DFT results

the oxidative addition W(CO)5(g) + HCl(g) → WHCl(CO)5(g) was studied in PW6B95-D3(BJ)//ωB97X-D3(BJ) (remark: the same calculation in ωB97M-V missed its lab check on transition metals' reaction enthalpies), where its enthalpy of reaction at 298 K equals -94.5 kJ/mol.
Within r²SCAN-D4//ωB97X-D3(BJ), the gas-phase abstraction Pt(CH3)3Cp + H → Pt(CH2)(CH3)2Cp + H2 (remark: the same calculation in ωB97M-V missed its lab check on transition metals' reaction enthalpies) is found to have an enthalpy of reaction at 298 K of -33.4 kJ/mol.
Within CCSD(T)//PBE0-D3(BJ), the gas-phase reaction Te(OMe)2 → TeH(OMe) + HCHO (remark: not checked against measurements) is found to have a reaction enthalpy at 298 K of 64.7 kJ/mol.
Within PW6B95-D3(BJ)//ωB97X-D3(BJ), the gas-phase reaction HfCpCl3 + cyclo[CH2SiH2CH2SiH2] → Hf(CH2SiH2CH2SiH2Cl)CpCl2 (second reactant: a molecular model of a carbosilane ring of two Si; surface modeled: a low-k organosilicate) (remark: not checked against measurements) is found to have an enthalpy of reaction at 298 K of -8.5 kJ/mol.
Within PW6B95-D3(BJ)//ωB97X-D3(BJ), the gas-phase reaction HfCl4 + cyclo[NHSiH2NHSiH2] → Hf(cyclo[NSiH2NHSiH2])Cl3 + HCl (second reactant: a molecular model of a silazane ring of two Si; surface modeled: silicon nitride) (remark: not checked against measurements; a structure keeps a stray imaginary mode) is found to have an enthalpy of reaction at 298 K of 45.8 kJ/mol.
Within PW6B95-D3(BJ)//ωB97X-D3(BJ), the gas-phase protolysis Ga(C2H5)3 + HI → Ga(C2H5)2I + C2H6 is found to have an enthalpy of reaction at 298 K of -178.0 kJ/mol.
Within CCSD(T)//ωB97X-D3(BJ), the gas-phase ligand exchange RhCp(CO)2 + Al(CH3)3 → Rh(CH3)(CO)2 + Al(CH3)2Cp (remark: not checked against measurements) is found to have an enthalpy of reaction at 298 K of 173.5 kJ/mol.
the gas-phase formation of BHBr2 and AlH2Br from BBr3 and AlH3 via ligand exchange was studied in PW6B95-D3(BJ)//ωB97X-D3(BJ) (remark: not checked against measurements), where its enthalpy of reaction at 298 K equals -99.9 kJ/mol.
the gas-phase reaction MoCp(CO)2(NO) → MoCp(CO)(NO) + CO was studied in rev-vdW-DF2//PBE0-D3(BJ) (remark: the same calculation in ωB97M-V missed its lab check; a ground state's spin is unsure), where its reaction enthalpy at 298 K equals 231.1 kJ/mol.
the gas-phase reaction MoO2(Me-amd)2 + NH3 → MoO2(NH2)(Me-amd) + HMe-amd (Me-amd: N,N'-dimethylacetamidinato) was studied in ωB97M(2)//PBE0-D3(BJ) (remark: not checked against measurements), where its reaction enthalpy at 298 K equals 55.4 kJ/mol.
Within CCSD(T)//PBE0-D3(BJ), the gas-phase reaction TiCp2Me2 + HF → TiCpMe2F + CpH (remark: not checked against measurements) is found to have a reaction enthalpy at 298 K of -21.6 kJ/mol.
Within r²SCAN-D4//PBE0-D3(BJ), the gas-phase reaction Sb(NHMe)3 → SbH(NHMe)2 + HN=CH2 (remark: not checked against measurements) is found to have a reaction enthalpy at 298 K of 126.7 kJ/mol.